{"compound": "an isolated pair of neutral Br and Mo atoms", "system": "lowest electronic state found, spin-unrestricted", "method": "scalar-relativistic r²SCAN", "net number of unpaired spins (1.4 Å apart)": 1, "net number of unpaired spins (1.5 Å apart)": 5, "net number of unpaired spins (1.6 Å apart)": 5, "net number of unpaired spins (1.8 Å apart)": 5, "net number of unpaired spins (2 Å apart)": 5, "net number of unpaired spins (2.2 Å apart)": 5}
{"compound": "a free neutral La atom", "system": "lowest spin-unrestricted state found", "method": "scalar-relativistic PBE0", "net number of unpaired spins": 1}
{"compound": "an isolated pair of neutral Co and Nb atoms", "system": "lowest electronic state found, spin-unrestricted", "method": "scalar-relativistic PBE0", "remark": "unlike r2SCAN's", "net number of unpaired spins (1.1 Å apart)": 2, "net number of unpaired spins (1.2 Å apart)": 2}
{"compound": "two-atom system of uncharged I and Ir in free space", "system": "lowest-lying state found, unrestricted orbitals", "method": "scalar-relativistic r²SCAN", "net number of unpaired spins (0.4 Å apart)": 2, "net number of unpaired spins (0.45 Å apart)": 0.00, "net number of unpaired spins (0.5 Å apart)": 0.00, "net number of unpaired spins (0.6 Å apart)": 2, "net number of unpaired spins (0.7 Å apart)": 0.00, "net number of unpaired spins (0.8 Å apart)": 0.00}
{"compound": "two-atom system of uncharged Ca and Pb in free space", "system": "lowest-lying state found, unrestricted orbitals", "method": "scalar-relativistic r²SCAN", "net number of unpaired spins (1.3 Å apart)": 0.00, "net number of unpaired spins (1.4 Å apart)": 0.00, "net number of unpaired spins (1.5 Å apart)": 0.00, "net number of unpaired spins (1.6 Å apart)": 0.00, "net number of unpaired spins (1.8 Å apart)": 0.00, "net number of unpaired spins (2 Å apart)": 2}
{"compound": "an isolated pair of neutral As and Ta atoms", "system": "lowest electronic state found, spin-unrestricted", "method": "scalar-relativistic r²SCAN", "net number of unpaired spins (1.5 Å apart)": 4, "net number of unpaired spins (2.2 Å apart)": 2}
{"compound": "two-atom system of uncharged Li and Mg in free space", "system": "lowest-lying state found, unrestricted orbitals", "method": "scalar-relativistic CCSD(T)", "remark": "unlike r2SCAN's", "net number of unpaired spins (0.1 Å apart)": 1, "net number of unpaired spins (0.125 Å apart)": 1, "net number of unpaired spins (0.15 Å apart)": 1}
{"compound": "two-atom system of uncharged Cs and Bi in free space", "system": "lowest-lying state found, unrestricted orbitals", "method": "scalar-relativistic Hartree-Fock", "remark": "unlike r2SCAN's", "net number of unpaired spins (0.7 Å apart)": 4, "net number of unpaired spins (0.8 Å apart)": 6, "net number of unpaired spins (2.6 Å apart)": 2}
{"compound": "two-atom system of uncharged Be and Sc in free space", "system": "lowest-lying state found, unrestricted orbitals", "method": "scalar-relativistic CCSD(T)", "remark": "unlike r2SCAN's", "net number of unpaired spins (1.6 Å apart)": 1}
{"compound": "two-atom system of uncharged Se and Br in free space", "system": "lowest-lying state found, unrestricted orbitals", "method": "scalar-relativistic r²SCAN", "net number of unpaired spins (2.2 Å apart)": 1}
{"compound": "two-atom system of uncharged Tc and In in free space", "system": "lowest-lying state found, unrestricted orbitals", "method": "scalar-relativistic ωB97M-V", "remark": "unlike r2SCAN's", "net number of unpaired spins (1.5 Å apart)": 0.00}
{"compound": "two-atom system of uncharged K and Ag in free space", "system": "lowest-lying state found, unrestricted orbitals", "method": "scalar-relativistic PBE0", "remark": "unlike r2SCAN's", "net number of unpaired spins (0.4 Å apart)": 2, "net number of unpaired spins (0.45 Å apart)": 2}